{"formula": "OH-terminated amorphous Al₂O₃ (7.2 OH nm⁻²)", "case": "reaction O-H* + Ru(cymene)(chd) → O-Ru(cymene)(chd·H)* (Ru(cymene)(chd) = (1,3-cyclohexadiene)(p-cymene)ruthenium), in-plane cell area 1.11 nm², pressure of the gas 10 Pa", "xc": "transition-state theory on r2SCAN+rVV10", "remark": "this method missed its lab check on sticking probabilities; a lower path may exist; crowded by its periodic images; includes a surface proton's move; one patch of a glass that a learned potential made; the product can fall back, so it assumes a further step that takes 1 s; the saddle may be that of another motion; the slab has a lower form", "log10 of the net rate per site in s⁻¹, ignoring competing reactions (150 °C)": -11.0, "log10 of the net rate per site in s⁻¹, ignoring competing reactions (250 °C)": -11.9, "log10 of the net rate per site in s⁻¹, ignoring competing reactions (350 °C)": -12.6, "log10 of the net rate per site in s⁻¹, ignoring competing reactions (450 °C)": -13.0}
{"formula": "clean Ru(0001)", "case": "reaction Ru(C6H6)(chd) → C12H13Ru* + H* (by C-H scission; Ru(C6H6)(chd) = (benzene)(1,3-cyclohexadiene)ruthenium) at a full inhibitor layer of butanethiol (bound by BuSH → C4H9S* + ½ H2; 5.7 per nm²), in-plane cell area 1.57 nm², pressure of the gas 10 Pa", "xc": "transition-state theory on rev-vdW-DF2//r2SCAN+rVV10", "remark": "not checked against measurements; a surface atom is drawn up, over an unknown barrier; from a constrained structure, not a true saddle; the final products' energy is unknown; with estimated vibrations", "log10 of the net rate per site in s⁻¹, ignoring competing reactions (150 °C)": -83.6, "log10 of the net rate per site in s⁻¹, ignoring competing reactions (250 °C)": -67.9, "log10 of the net rate per site in s⁻¹, ignoring competing reactions (350 °C)": -57.2}